Computed values

Task: estimate the HSE06+D3 result for LaBiO2IBr [Imm2, No. 44].
Answer: mean distance from Br to its 17 nearest neighbours 3.797 Å

Q: What does r²SCAN+D3(BJ) give for Nb4SeS11 [Pm]?
A: The density is 4.424 g/cm³, the mean distance to the nearest neighbour is 2.448 Å, the lattice constant a is 9.437 Å, the lattice constant b is 3.384 Å, the lattice constant c is 9.821 Å and the β of the conventional cell is 106.0 °.

Task: estimate the r²SCAN+rVV10 result for a copper atom occupying a nickel lattice site (next to 1 Ge and 11 Ni) in Ni8Ge [I4/mmm, No. 139] (1 out of 24).
Answer: density of states within about 0.4 eV of the Fermi level 1.027 states/eV per atom, spin polarisation near the Fermi level -57.80 %, net spin moment of the cell 11.12 μB and largest spin moment on one atom 0.597 μB

Task: estimate the PET-OMat-S (machine-learned potential) result for a neutral Na-on-As antisite (next to 4 Li and 2 Na) in Cs2NaLi3As2 [Pm] (32-atom cell, from the pure elements).
Answer: defect formation energy 3.46 eV

Task: estimate the GGA-PBEsol result for a (10-11) slab of NiSn [P6/mmm, No. 191] (thickness t = 5.2 Å).
Answer: work function 4.37 eV

Q: What does QSGW give for SnSi5N8 [F-43m, No. 216]?
A: The calculated band gap is 5.32 eV.

Q: What does r²SCAN give for a free-standing 2D crystal of Pt2Se3Te [P2/m, No. 10] (1 monolayer)?
A: The electron affinity is 4.77 eV.

Q: What does DFT-LDA give for K2Cd2STe2 [C2/m] (remark: doubtful: it includes the strain energy of another functional's geometry)?
A: The energy of formation is -0.77 eV/atom.